Calculated properties

compound & symmetry & system & functional & remark & result \\
\hline
gadolinium zirconate pyrochlore & - & point defect Cl_O (next to 4 Gd), 1 out of 28 & DFT-PBEsol & - & lattice constant a 10.69 Å; doped-site bond distance d_avg, averaged over the 4 nearest neighbours 2.641 Å; relative change in volume per atom 5.297 % \\
Sn2FeLiO6 & C2/c, no. 15 & - & PET-OMat-S (machine-learned potential) & not the ground state & Hill-averaged shear modulus GH 39.92 GPa; VRH-averaged elastic modulus E 105.6 GPa; Poisson's ratio (Voigt–Reuss–Hill average) 0.322; polycrystalline P-wave velocity 5.395 km/s; transverse elastic wave velocity in the polycrystal 2.764 km/s; θD^el 396.2 K \\
Ca6S5 & C2/m, no. 12 & point defect N_S (site 3 of 3), 1 out of 15 & DFT-PBEsol & - & substitution energy E_sub 2.58 eV \\
ordered In0.5Al0.5S & C2/m, no. 12 & - & SevenNet-0 (machine-learned potential) & - & bulk elastic modulus 12 GPa \\